Computed values

K3HI2 in P4/mmm by PET-OMat-S+D3(BJ) (machine-learned potential) => formation energy -1.13 eV/atom
CoRh in Cmcm by revPBE (remark: not the ground state) => density of states within about 0.2 eV of the Fermi level 1.387 states/eV per atom, mean Fermi velocity 2.198 10⁵ m/s, spin polarisation near the Fermi level 7.94 %, largest spin moment on one atom 1.825 μB